Q: What does r²SCAN+rVV10 give for CaSn3Te4 (I4/mmm)?
A: The ΔE(VB1–VB2) is 0.61 eV.

Q: What does DFT (r2SCAN) give for ZrTi2Ni4P4 (Pm)?
A: The P 3p orbital occupancy per atom is 3.9 and the mean energy of the filled phosphorus 3p states measured from the Fermi level is -4.74 eV.

Task: estimate the DFT (r2SCAN) result for C12H20N2OSi (P21).
Answer: r²SCAN energy gap without spin-orbit interaction 3.28 eV

Task: estimate the r²SCAN+rVV10 result for the 119Sn Mössbauer spectrum of SrSnOTe (Pbcm).
Answer: tin isomer shift referenced to SnO2 or CaSnO3 2.54 mm/s, quadrupolar splitting for Sn 1.84 mm/s, V_zz at the Sn nucleus -22.2 ×10²¹ V/m² and η of the EFG at Sn 0.04

Q: What does DFT (r2SCAN) give for Ni6SnSb (Pmm2)?
A: The Fermi-level DOS including spin-orbit effects is 0.63 per eV per atom.

Task: estimate the DFT (r2SCAN) result for Mg5Pt10Si16 (F-43m).
Answer: average Bader volume of Mg 6.1 Å^3, average Bader volume of Pt 24.8 Å^3 and average Bader volume of Si 13.9 Å^3

Task: estimate the DFT (r2SCAN) result for TiPd5In4 (P4/mmm).
Answer: E_form -0.58 eV per atom

Q: What does DFT (r2SCAN) give for Y3Ga5TiO14 (P321)?
A: The effective mass of electrons is 2.70 m_0.

Q: What does r²SCAN+rVV10 give for CsNb4Br11 (Pmma)?
A: The E_form is -1.23 eV per atom.

Q: What does DFT (r2SCAN) give for Sr3Ni6As4P2 (Immm)?
A: The E_form is -0.78 eV per atom.

Q: What does hybrid DFT (HSE06) give for Li8Nb2O9 (P-1)?
A: The calculated E_g^dir is 4.96 eV and the calculated band gap with SOC is 4.93 eV.

Q: What does DFT (r2SCAN) give for CaMg2Al2N4 (Cm)?
A: The stiffness matrix element C46 is 6.5 GPa.